RPBE gives NbSi2 (P6_222, No. 180) (C40, [-12-10](0001) shear, all other σ_ij = 0) a τ_true at shear strain γ = 20.3% of 20.6 GPa, a τ_true at shear strain γ = 21% of 20.6 GPa, a τ_true at shear strain γ = 21.9% of 20.3 GPa, a τ_true at shear strain γ = 22.8% of 7.54 GPa and a τ_true at shear strain γ = 24.5% of 6.18 GPa.

RPBE on rescaled r2SCAN geometries predicts that an unsupported 1.34-nm-thick nanosheet with (001) faces, made of AlCu3 (Pmmn, No. 59) (12-layer slab, symmetric Al/Cu termination with the cut plane 0.77 Å above the nearest Cu layer beneath it, a shorter than b, T = 300 K, transport along [100]) (remark: not checked against measurements) has a ballistic conductance divided by width (G_b/W) of 14.7 G₀/nm, an area-specific ballistic conductance G_bal/A of 0.828 ×10¹⁵ S/m², a per-area ballistic conductance ratio (G/A)/(G/A)_bulk of 0.817 and an electrical conductivity normalized to the bulk value for the same constant relaxation time of 0.781.

TASK predicts that interstitial Ga near the interface in model 2 of a-SiO2 on a-InGaZnO4 (distance to interface 2 = 2.3 Å, in a-SiO2, CN(O) = 5 at q = +3, CN(O) = 1 at q = +1) (remark: one site in one model; one charge is only metastable; not converged with the cell's size; an unsure charge correction; its depth differs with its charge; the same calculation in HSE06 missed its lab check) has a +3/+2 trap level above the valence band edge of amorphous InGaZnO4 of 2.84 eV.

ωB97M-V/SMD//B3LYP-D4 predicts that the second transition state in the aqueous cleavage of the Zr-O bond of Zr(OH)F2-OZr(OH)3 (a cluster model of ZrO2) by F⁻ (3 further explicit waters, etchant at 1 mol/L, a path on which the metal first binds the new group; at this point: H transfer) has a Wiberg bond index of the Zr–O bond to the leaving group of 0.69, a central Zr atomic charge (IAO) of 1.81 e and a partial charge on the leaving oxygen from intrinsic atomic orbital analysis of -0.88 e.

DFT-r2SCAN gives substitutional Ti on the Ge site at the 30° Shockley partial dislocation in Ge (Fd-3m, No. 227) (Burgers vector 1/6⟨112⟩, line along ⟨110⟩, glide plane (111), core structure: glide set, with its core atoms paired along the line, one defect per 16.1 Å of line) (remark: this method missed its lab check in Si) a dislocation binding energy with the Fermi level at the middle of the band gap, positive if attractive, defect charge -1 in the bulk and 0 at the dislocation core of 1.03 eV and a defect–dislocation binding energy for q = 0, positive for attraction of 0.84 eV.

r2SCAN on HSE06 geometries gives the V_Al-B_Al complex in wurtzite AlN (charge -1, spin 1, about C1 symmetry, nucleus: N with 3 Al at 1.87 Å, 3.49 Å from the atom with the most spin) (remark: in a test radical the isotropic part was over 25% off the all-electron value) an isotropic hyperfine parameter A_iso of ¹⁴N of 23.4 MHz and a ¹⁴N dipolar HFCC A_dip (A∥ = A_iso + 2A_dip) of 16.4 MHz.

HSE06 on r2SCAN geometries gives a Ga atom (bonded to 4 O; 3.44 Å from the defect) at interstitial H (charge -1; as H on metal; nearest metals Zn at 1.6 Å, Zn at 1.8 Å, Ga at 2.5 Å, Zn at 3.1 Å and Zn at 3.3 Å) in a-InGaZnO (In:Ga:Zn = 1:3:6) (remark: such values missed their lab check; a learned potential made the glass; usually not the lowest form at this charge) a ⁷¹Ga C_Q of 16.3 MHz.

DFT-HSE06 gives the F_i-Li_Zn complex in ZnGaInO4 (P2/m, No. 10) (Ga and Zn ordered in rows, charge +1, spin 3/2, about C1 symmetry, nucleus: Zn with 4 O at 1.94 to 1.98 Å, 4.22 Å from the atom with the most spin) a ⁶⁷Zn quadrupolar coupling constant C_Q of -6.40 MHz, a quadrupole asymmetry parameter of 0.55, a Voronoi spin population of the atom of 0.002 electrons, a l = 0 projected spin population in the atom's PAW sphere of -0.006 electrons, a p-orbital spin population in the atom's PAW sphere of -0.007 electrons and an atomic d spin population ρ_d (PAW sphere) of 0.016 electrons.

DFT-r2SCAN gives an O atom (bonded to 1 Ga and 2 Zn; 2.96 Å from the defect) at interstitial H (charge -1; as a hydroxyl; nearest metals Ga at 2.4 Å, Zn at 2.5 Å, Zn at 2.6 Å, Zn at 2.6 Å and Ga at 2.7 Å) in amorphous GaZnO_x (Ga/Zn = 2/1) (remark: such values missed their lab check; a learned potential made the glass; metals trap two of the electrons; includes a lasting rearrangement of the glass) a NQCC C_Q for ¹⁷O of 4.87 MHz and a η (EFG) of 0.53.

PBEsol on HSE06 geometries predicts that Ir on Ge's site in rutile GeO2 (P42/mnm) (charge 0, spin 1/2, about D2h symmetry, nucleus: O with 2 Ge at 1.88 Å and 1 Ir at 1.94 Å, 1.94 Å from the atom with the most spin, mean of 2 alike) has a ¹⁷O Fermi contact term of -3.01 MHz, an electron–nuclear dipolar coupling constant T for ¹⁷O (A∥ = A_iso + 2T) of -15.5 MHz, an e²qQ/h for ¹⁷O of 6.58 MHz and a Voronoi spin population of the atom of 0.099 electrons.

harmonic transition-state theory on RPBE//rev-vdW-DF2 predicts that the reaction AlCpCl* → Al(Cp)* + Cl* on Al/Co-terminated CoAl(110) (remark: an adsorbate's ring lies on the surface, and has nearly left its metal) has a 200 °C forward rate constant, log10(k/s⁻¹) of -0.1, a 300 °C forward rate constant, log10(k/s⁻¹) of 2.0 and a 400 °C forward rate constant, log10(k/s⁻¹) of 3.6.

r2SCAN with HSE06 band edges + a polaron self-interaction correction predicts that Ca on Mg's site in MgAl2O4 spinel (Fd-3m) has a zero-phonon transition energy for electron capture by the q = +1 defect of 6.19 eV, a structural relaxation energy after a defect of charge +1 captures an electron of 1.14 eV, an average phonon energy ⟨ħω⟩ for electron trapping at a defect of charge +1 of 85 meV, a lower bound on the HR factor for electron capture at charge +1 of 13.5, a classical NMP barrier (e⁻ capture, initial charge state +1) of 5.57 eV and a photoluminescence linewidth at 300 K for recombination of a conduction-band electron with the defect in charge state +1 of 0.76 eV.

DFT-r2SCAN predicts that the Mg_Si-Mg_Si complex in beta-Si3N4 (charge state -2) has a Bader effective charge of an individual N atom at a distance of 1.4 Å from the defect center of -1.47 e, a Bader effective charge of an individual N atom at a distance of 2.0 Å from the defect center of -2.30 e, a N Bader charge averaged over 2 atoms of the type with the lower signed value among 2 types 2.6 Å from the defect center of -2.29 e, a N QTAIM charge (single atom, 2.6 Å from the defect centre, higher-valued of 2 site types there) of -1.65 e, an average partial charge from Bader analysis of 2 nitrogen atoms 3.0 Å away from the defect center of -2.29 e and a Bader effective charge of an individual N atom at a distance of 3.2 Å from the defect center of -2.28 e.

DFT-HSE06 predicts that Ir on Al's site in zinc-blende AlP (F-43m) has a zero-phonon transition energy for electron capture by the q = +1 defect of 1.30 eV, a structural relaxation energy after a defect of charge +1 captures an electron of 0.25 eV, an average phonon energy ⟨ħω⟩ for electron trapping at a defect of charge +1 of 36 meV, a lower bound on the HR factor for electron capture at charge +1 of 6.9, a classical NMP barrier (e⁻ capture, initial charge state +1) of 1.11 eV and a free-to-bound emission peak (radiative electron capture, initial q = +1) of 1.06 eV.

LC-ωPBE-D3(BJ)/SMD//B3LYP-D4 predicts that HCl-induced splitting of Ga(OH)F(H2O)-NHGa(OH)2(H2O) (GaN model cluster) at its Ga–N bond under aqueous conditions (via initial addition of the incoming ligand to the metal, 1 M etchant as a preformed complex, 3 added explicit waters) (remark: this method missed its lab check; includes the metal's uptake of water; the metal may hold too few waters; forms with a further bridge, which can be much lower, were left out) has a free energy of the pre-reaction complex with respect to the isolated reactants at 25 °C of -27.3 kJ/mol, a G_rel of the 1st TS (forming Ga–Cl bond, 25 °C, zero at separated reactants) of -6.1 kJ/mol, a relative free energy of the pre-cleavage intermediate carrying a new non-aqua ligand on the metal (25 °C, sum of isolated reactants set to zero) of -44.0 kJ/mol, a Gibbs energy of the Ga–N cleavage transition state (TS2) at 25 °C measured from the reactants at infinite separation of 18.0 kJ/mol and a Gibbs free energy of the product complex relative to the separated reactants at 25 °C of -55.8 kJ/mol.

r2SCAN ΔSCF on r2SCAN+rVV10 geometries predicts that a Cl atom (bonded to Hf of the surface) of reacted HCl (split into Cl (on Hf) and H (on O)) on amorphous HfO2 with 6.7 F atoms/nm² (adsorbed at a surface density of 0.84 × 10¹⁴ per cm²) (remark: its lab check passed, but had no case like this; one small patch, and a learned potential made the glass; the surface is metastable, as it has a lower form; other products may be lower) has a Cl 2p3/2 core-level binding energy (CLBE, from the surface's pre-adsorption vacuum level, aligned to one measured peak) of 203.35 eV.

r2SCAN-D4//ωB97X-D3(BJ) predicts that the vapor-phase ligand metathesis of Co(CH2CHCH2)(CO)3 with Al(C2H5)3 giving Co(C2H5)(CO)3 and Al(CH2CHCH2)(C2H5)2 (remark: not checked against measurements; a lower saddle may exist) has a singlet TS enthalpy at 298 K with respect to the isolated reactants (step 2 of 2) of 53.0 kJ/mol.

DFT-r2SCAN gives an O atom (bonded to 2 In and 1 Ga; 2.49 Å from the defect) at an O vacancy with one H 3.0 Å away (charge +1; as H on metal; the missing O was bonded to 2 In and 2 Ga; the metals nearest to the vacant site are In at 2.2 Å, Ga at 2.4 Å, Ga at 2.4 Å, In at 2.8 Å and Ga at 3.4 Å) in amorphous In-Ga oxide (In:Ga = 1:1) (remark: not checked against measurements; a learned potential made the glass; without the cell's charged background, about 0.2 eV higher per unit of positive charge; with the core hole its sign may differ) an O 1s binding energy shift without final-state effects, relative to the O average in the defect-free film of 0.28 eV and a ΔE_B(O 1s, initial state) with respect to the same site in the defect-free cell of 0.13 eV.

DFT-r2SCAN predicts that the N_O-Hf_La complex in hexagonal La2O3 (ground-state structure at each charge state q) (remark: its two charges lie on unlike sites or axes; not checked against measurements) has a charge-state transition level (0/-) referenced to the VBM of 4.14 eV, a pressure derivative of the (0/-1) level position above the valence-band maximum of 1 meV/GPa and a shift per unit pressure of the (0/-1) trap depth measured from the conduction band edge, E_C − E_T of 1 meV/GPa.

DFT-r2SCAN predicts that an O atom (bonded to 3 In and 1 Ga; 3.82 Å from the defect) at an O vacancy holding one H (charge +1; as H on metal; the missing O was bonded to 3 In; nearest metals In at 2.0 Å, In at 2.5 Å, In at 3.2 Å, In at 3.3 Å and Ga at 3.5 Å) in a-InGaZnO (In:Ga:Zn = 3:2:1) (remark: not checked against measurements; a learned potential made the glass; without the cell's charged background, about 0.2 eV higher per unit of positive charge; with the core hole its sign may differ) has an O 1s binding energy shift without final-state effects, relative to the O average in the defect-free film of -0.12 eV and a ΔE_B(O 1s, initial state) with respect to the same site in the defect-free cell of 0.00 eV.

HSE06 on r2SCAN geometries gives an O atom (bonded to 2 Ga and 1 Zn; 2.68 Å from the defect) at interstitial H (charge -1; as H on metal; nearest metals Ga at 1.6 Å, Ga at 2.5 Å, Zn at 2.7 Å, Ga at 2.8 Å and Zn at 3.0 Å) in amorphous Ga-Zn oxide (Ga:Zn = 1:1) (remark: such values missed their lab check; a learned potential made the glass; usually not the lowest form at this charge; includes a lasting rearrangement of the glass; the sign means little, as η is near 1) a NQCC C_Q for ¹⁷O of -5.73 MHz.

HSE06-D3(BJ)//r2SCAN+rVV10 gives the etch step (*Si)(*SiF)2SiF + Cl(g) → (*Si)(*SiF)SiClF + *SiF• (Cl• breaking the Si-Si chain bond) on F-terminated Si(110) (one F per surface Si atom) (simulation box with 1.25 nm² in-plane area) (remark: its k-points omit Γ, so the gap may be too wide; other bonds change too; the saddle covers only a later part of the step; the saddle may be that of another motion) a calculated transition-state bandgap of the thin slab with surface states of 0.55 eV.

HSE06 on r2SCAN geometries gives diamond (space group Fd-3m) doped with 0.781 at.% substitutional bismuth on carbon sites (1.4×10²¹ atoms/cm³) (regularly spaced neutral dopants, constrained to the pristine r2SCAN cell, no SO coupling) (remark: not checked against measurements; its carriers are neither clearly free nor bound) a doping-induced valence band edge shift (aligned at the host cores) of 0.188 eV, a Bloch character retained by the valence band edge of 78 %, a percentage contribution of bismuth to the valence band maximum (VBM) of 7.9 %, a dopant-induced CB edge shift (host-core reference) of -0.153 eV, a Bloch character retained by the conduction band edge of 90 % and a Bi-projected weight of the conduction-band edge of 9.7 %.

DD-r2SCAN predicts that the V_Ga-Mg_Ga complex in wurtzite GaN (P6_3mc, No. 186) (net spin moment: 2 μB for charge 0, 3 μB for charge -1, metastable defect configuration for charge 0) (remark: may be a broken-symmetry spin state; the spin is unsure) has a charge-state transition level (0/-) referenced to the VBM of 1.38 eV and a charge-state transition level (0/-) under the CBM of 2.31 eV.